First-principles data

[PBE0+SOC] Ruddlesden-Popper Ba4Zr3S10 in I4/mmm: calculated lowest direct band-gap energy E_dir = 2.193 eV
[r²SCAN+D3(BJ)] monoclinic C2H2N6O4 in P2_1/c, at p = 6 GPa: lowest optical-branch frequency at the BZ center (negative for an imaginary mode) = 45.45 1/cm
[HISS] C13H9NSe in P212121, at 2 GPa: calculated lowest direct band-gap energy E_dir = 3.294 eV
[DFT-r2SCAN] cubic BaYPt4 in F-43m (remark: without LO-TO splitting): top zone-centre optical mode = 196 1/cm
[DFT-PBEsol] trigonal HgZn2S2Se in P3m1: Hill shear modulus = 23.30 GPa, VRH-averaged elastic modulus E = 62.44 GPa, elastic constant C11 = 96.84 GPa, elastic constant C12 = 44.28 GPa, elastic constant C13 = 45.33 GPa, elastic constant C33 = 126.4 GPa
[PBEsol+SOC] orthorhombic WIrCo2 in Cmcm, biaxially strained by +1.6% in the (010) plane: magnetization M = 0.1 μB per atom
[MACE-MPA-0 (machine-learned potential)] tetragonal MgIr2O6 in P4_2/mnm: lowest optical-branch frequency at the BZ center (negative for an imaginary mode) = 81.27 1/cm
[HSE06+D3] Bi4SeSTe4 in Pm: calculated band gap = 1.0 eV
[DFT-HSE06] Ni7Sn in P-6m2: magnetization M = 0.6 μB per atom
[DFT (LDA)] orthorhombic AlBN2 in Pmm2: hole effective mass (harmonic mean over directions) = 1.708 mₑ
[DFT-r2SCAN] orthorhombic Ti5In in Cmmm, +0.75% strain applied along the [010] axis: lattice constant a = 4.142 Å, b-axis lattice constant = 12.64 Å, unit-cell edge length c = 4.092 Å, density = 5.489 g cm⁻³, ⟨d_NN⟩ = 2.869 Å, shortest In–X distance (X in the first shell) = 2.911 Å
[SevenNet-0 (machine-learned potential)] TaCo4Ti5 in P4/mmm (remark: doubtful: it relaxed to a cell whose proportions differ from the given one's by over 8%): lowest optical-branch frequency at the BZ center (negative for an imaginary mode) = 45.93 1/cm